DFT results

r2SCAN+rVV10 run on ScBaSb (space group P4/nmm) finished: bulk elastic modulus = 37 GPa
HSE06 hybrid DFT run on BeMg2P2 (space group P63/mmc) finished: average volume per atom = 19.1 Å^3/atom
r2SCAN+rVV10 run on CaGe2As2 (space group R-3m) finished: bulk elastic modulus = 56 GPa
r2SCAN meta-GGA run on WSrSiN4 (space group P1) finished: average volume per atom = 15.2 Å^3/atom
r2SCAN meta-GGA run on ruthenium monoboride (space group P63/mmc) finished: square-wire resistivity ρ (w = 8 nm, T = 300 K) = 16.9 μΩ-cm, r2SCAN Drude scattering time τ of electrons at room temperature, including any SOC correction = 5.3 fs, Ziman resistivity ρe-ph at T = 77 K (r²SCAN plus SOC correction, if any) = 3.35 μΩ-cm, plasma energy ħω_p calculated with r2SCAN, including any SOC shift = 6.32 eV, temperature coefficient of the phonon-limited resistivity at room temperature (r2SCAN, with any spin-orbit correction) = 0.383 % per K, r2SCAN electrical resistivity anisotropy ratio (max/min, including any SOC correction) = 2.64
Boltzmann equation in PET-MAD, on a structure that the potential relaxed and DFT didn't run on BeGa2GeP4 (space group I-4), temperature: 300 finished: proportion of lattice thermal conductivity due to interband phonon tunnelling at room temperature (Boltzmann transport, machine-learned interatomic potential) = 0.14 %, relative weight of the four-phonon channel in the scattering of phonons that carry heat, from MLIP-based Boltzmann transport at room temperature = 7.2 %, κ-weighted median phonon MFP (MLIP, BTE, 300 K) = 406.4 nm, 300 K lattice thermal conductivity (LTC) along a from the Peierls–Boltzmann equation using a machine-learned potential = 42.79 W/m·K, bb component of the lattice thermal conductivity tensor at room temperature (BTE with MLIP force constants) = 42.79 W/m·K, lattice thermal conductivity along the c axis at room temperature (BTE, MLIP) = 36.10 W/m·K
optB86b-vdW run on Ge3SiS8 (space group I-4) finished: average volume per atom = 23.5 Å^3/atom
r2SCAN, quasi-harmonic to first order run on gamma-tantalum oxynitride finished: mean linear thermal expansion coefficient at room temperature from r2SCAN = 1.9 10⁻⁶/K, r²SCAN mean coefficient of linear thermal expansion (CLTE) between 300 and 1000 K = 2.9 10⁻⁶/K, thermodynamic Gruneisen parameter γth at room temperature from the r2SCAN meta-GGA = 0.60, (∂P/∂T)_V at room temperature (r2SCAN) = 1.37 MPa/K
MPB, on r2SCAN with the gap of HSE06 run on HfSeS (space group R3m) (remark: the shortest wavelength that was tried) finished: lower wavelength bound of a waveguide's anomalous-dispersion regime = 1290 nm
AMSET without the carriers' screening of phonons (r2SCAN's bands fitted to HSE06's, with spin-orbit coupling) run on Cu3AgO2 (space group R-3m), temperature: 600, bands: hse06, carriers: electrons, doping: 19 finished: electron mobility at 600 K (AMSET) = 12 cm² V⁻¹ s⁻¹, electron mobility μe at 600 K along the second-highest-mobility axis (AMSET) = 10 cm² V⁻¹ s⁻¹, ratio of POP to total scattering rate for electrons in the pristine crystal at T = 600 K = 84 %, inverse electron lifetime due to polar phonons in the impurity-free crystal at 600 K = 104.0 per ps, electron mobility at n = 10¹⁹ cm⁻³ and 600 K (AMSET) = 11 cm² V⁻¹ s⁻¹, n-type electrical conductivity from AMSET at a carrier density of 10¹⁹ cm⁻³ and T = 600 K = 17 S/cm
r2SCAN+rVV10 run on ScSbTe3 (space group Pnma), (001) surface finished: surface energy per unit area = 0.18 J m-2
r2SCAN+U run on schafarzikite-type NiSb2O4 finished: maximum atomic magnetic moment μ_max = 1.70 μB, net magnetization = 0.00 T, ferromagnetic stabilization energy relative to the lowest competing magnetic order = -6 meV per magnetic atom
r2SCAN meta-GGA run on (010) CuCaO3 surface (space group Pnma) finished: surface energy per unit area = 0.89 J m-2
rev-vdW-DF2 run on PtBi2 (space group P31m) finished: net magnetic moment μ = 0.00 Bohr magnetons per atom
r2SCAN+rVV10 run on HgSbF6 (space group P-1) finished: G-modulus = 8 GPa, Young's modulus of elasticity = 22 GPa
HSE06 hybrid DFT run on Tl2Cd3Te4 (space group Pnma) finished: theoretical Eg (direct) = 1.77 eV